ordered Hf0.875Ti0.125C (space group C2/m, No. 12), neutral antisite titanium on the hafnium sublattice (Ti_Hf) (site 1 of 4), 32-atom cell, chemical potentials of the pure elements by HSE06 hybrid DFT (remark: doubtful: it includes the strain energy of another functional's geometry) → defect formation energy 0.44 eV